Simulation summary

Sr₂CaWO₆ (010) in P2₁/c by DFT-r2SCAN (remark: perhaps lowered by a distortion) -> surface energy 1.12 J/m²
TiWO₅ in P4/n by r2SCAN+U+rVV10 -> E_form -2.57 eV per atom
CeTh₃O₈ in Pm3̄m by DFT-r2SCAN -> incompressibility 196 GPa
AcAl4 in I4/mmm by DFT-PBEsol -> E_form -0.31 eV per atom
Ca₄MgIr₂ICl in I4/mcm by DFT-r2SCAN (remark: the magnetic order is undecided) -> net magnetization 0.05 Bohr magnetons per atom
La₉Pt₂₆B₁₀ (001) in I4mm by DFT-r2SCAN -> surface energy 1.25 J/m²
Ca5Ag12CdTe12 in P-31m by HSEsol -> cell volume per atom 26.4 A^3/atom
Hf₃Nb₂Sb₃ in I4cm by DFT-r2SCAN -> net magnetization 0.00 Bohr magnetons per atom
Sc₂(CN₂)₃ in R3̄c by the study of doping limits (r2SCAN, against HSE06's band edges) -> p-type dopability limit above the valence band edge 1.84 eV, E_CBM − E_pin for n-type doping 0.68 eV
BaLa₂Cu₂O₇ (110) in I4/mmm by DFT-r2SCAN -> surface energy 1.22 J/m²
Nb10ZnAl4 in P2/m by DFT-r2SCAN -> cell volume per atom 17.0 A^3/atom
NaLiAc₂O₂Te₂ in P4/nmm by r2SCAN+rVV10 -> incompressibility 53 GPa